When SrNiSi2 (P21/m) is calculated with DFT (PBEsol), the density of states N(E) averaged over approximately E_F ± 0.4 eV is 0.451 states/eV per atom.